Computed values

Calculations on ZrTiWTe6 [P-31c] with PET-MAD-S 1.6 (machine-learned potential) (remark: doubtful: it includes the strain energy of another functional's geometry) yield an energy per atom referenced to the P312 atomic arrangement of -1.463 meV atom⁻¹.
Calculations on CuPdAu7 [P-31m] with LDA (remark: doubtful: it includes the strain energy of another functional's geometry) yield an energy per atom referenced to the P312 atomic arrangement of 9.494 meV atom⁻¹.